compound & system & functional & remark & result \\
\hline
interstitial O near the interface of amorphous Al2O3 on amorphous InGaZn4O7 & 4.4 Å into the amorphous Al2O3 from interface 1, bonded to 3 Al at charge +2, bonded to 4 Al at charge -2 & TASK & one site in one model; a metastable level in HSE06; the glass itself may hold the carrier; the same calculation in HSE06 missed its lab check & transition level above valence band of amorphous InGaZn4O7 (-1/-2) 0.09 eV \\
zinc on the hafnium site near the interface of a-HfO₂ on a-InGaZn₄O₇ & distance to interface 2 = 1.9 Å, in a-HfO₂, O coordination number 8 & HISS & one site in one model; includes a wider rearrangement of the stack; involves a charge at which the stack's own anions bond to each other; not converged with the cell's size; the same calculation in HSE06 missed its lab check & transition level above valence band of amorphous InGaZn4O7 (0/-2) 2.33 eV \\